When the reaction O-H* + Mo(NtBu)2(NMe2)2 → O-Mo(NtBu)(NHtBu)(NMe2)2* (Mo(NtBu)2(NMe2)2 = bis(tert-butylimido)bis(dimethylamido)molybdenum) on non-crystalline Ta2O5 with 4.7 surface OH groups per square nanometer (1.27 nm² surface unit cell) is calculated with ωB97M-V//r²SCAN+rVV10 (remark: not checked against measurements; one patch of a glass that a learned potential made; the slab has a lower form), the energy of the adsorbed products relative to the separated reactants is -1.88 eV.

When the H-transfer step from adsorbed SiH2Br2 to the Mo(321) surface, SiH2Br2* → SiHBr2* + H* is calculated with RPBE//rev-vdW-DF2 (remark: the path may rise further; it probably has a faster way to split; only an estimate, as no saddle converged; a reactant or product has no intact minimum), the energy barrier for the surface reaction from the adsorbed initial state is 0.22 eV and the Ea,app (from the gas-phase reactant) is 0.19 eV.

When a surface Ti atom (bonded to 8 Si, and to F of the adsorbate; 0.1 Å above the adsorbate-free surface's top heavy atom; one of 2 alike) beside intact adsorbed BF3 on bare (001) surface of C54-TiSi2 (0.64 nm⁻² coverage) is calculated with PBEsol ΔSCF on r²SCAN+rVV10 geometries (remark: its lab check passed, but had no case like this; the thin slab distorts; the surface is metastable, as it has a lower form), the Ti 2p3/2 core-level shift with respect to the substrate line is 0.72 eV.

When a vacancy of O at the 180° domain wall on (10-10) in wurtzite ZnO (the zigzag inversion boundary IDB*, charge +2, one defect per 101 Å² of wall) is calculated with LDA on r²SCAN+rVV10 geometries (remark: not checked against measurements; uncorrected for its images' field, which can attract the wall), the domain-wall binding energy of the defect (positive = bound) is 0.277 eV and the abs(ΔE) between the two domains is 0.000 eV.

When β-strontium disilicide (space group I4_1/amd) (relaxed using the r2SCAN functional) is calculated with r²SCAN + Boltzmann transport with a constant mean free path (remark: this method missed its lab check; the bands' parts of the mean Hall coefficient nearly cancel, so unequal scattering could change even its sign), the apparent carrier concentration from the magnitude of the mean Hall coefficient at 295 K is 7.12 ×10²² cm⁻³ and the Hall mobility μH at 295 K per nanometer of mean free path is 0.358 cm2/V·s.

We ran PBEsol on r²SCAN+rVV10 geometries on a free-standing ZrO2 slab (parent phase: polar orthorhombic Pca21, orientation: (110), cation layers: 8) (polar along c, both faces bare) (remark: not checked against measurements) and found that its γ_surf (mean of both faces) is 1.53 J m⁻², its relative energy ΔE referenced to monoclinic P21/c bulk is 495.0 meV per cation, its relative energy of the parent bulk polymorph, referenced to bulk monoclinic P21/c is 52.3 meV per cation and its vacuum-level difference ΔE_vac between the two sides (absolute value) is 0.00 eV.

We ran rev-vdW-DF2 on the transition state of carbon in-diffusion at the Co–Si-terminated CoSi(100) surface (between the most favorable site in the first 2.15 Å below the surface and the most favorable one 2.15–4.3 Å down, 1.3 C atoms/nm²) and found that its max. host atom displacement is 0.60 Å and its strain energy in the host matrix is 1.57 eV.

We ran ωB97M-V/SMD//B3LYP-D4 on the aqueous cleavage of the Ge-O bond of GeH2(GeH3)-OH (a cluster model of germanium) by H3PO4 (3 further explicit waters, etchant at 1 mol/L, associative path) (remark: this method missed its lab check) and found that its gas-phase electronic contribution to the activation free energy at 25 °C is -52.9 kJ mol⁻¹, its continuum solvation contribution to the Gibbs energy of activation at 25 °C is 44.6 kJ mol⁻¹, its zero-point correction to the Gibbs free energy barrier at 25 °C is 2.2 kJ mol⁻¹, its thermal enthalpy correction to ΔG‡ (excluding ZPE) at 25 °C is -0.4 kJ mol⁻¹ and its entropic barrier −TΔS‡ at 25 °C is 54.2 kJ mol⁻¹.